Simulation summary

LiGaS2 (lithium gallium sulfide) (I-42d, No. 122)
functional: an optimally tuned hybrid (PBE-based, with a spin-orbit correction)
theoretical excess of the least direct gap over the band gap, by the optimally tuned hybrid: 0.00 eV

CsAg2F7 (C2/c, No. 15)
functional: r²SCAN
density: 4.51 g/cm³
energy above competing phases: -5 meV/atom
cohesive energy: 2.89 eV/atom

Fe8Ru3Ir5 (Pm-3m, No. 221)
functional: r²SCAN
net moment: 0.00 μB/atom

Tc2Si (I4/mmm, No. 139)
functional: r²SCAN
density: 9.41 g/cm³
energy above competing phases: -59 meV/atom
cohesive energy: 6.16 eV/atom
states at Fermi level: 0.46 per eV per atom

NaTi2O4 (P2/m, No. 10)
functional: r2SCAN+U
net moment: 0.00 μB/atom

LiLuZnWO6 (R3)
functional: r²SCAN
energy of formation: -2.59 eV/atom

Rb2TiSe3 (Cmcm, No. 63)
functional: HSEsol
theoretical least direct gap: 1.66 eV
density: 4.03 g/cm³
energy above competing phases: -42 meV/atom

BOF (boron fluoride oxide) (Pca21, No. 29)
functional: r²SCAN
net moment: 0.00 μB/atom